Simulation summary

[DFT-r2SCAN] Co4Ni7Pt in P-1, #2: ΔHf = -0.02 eV per atom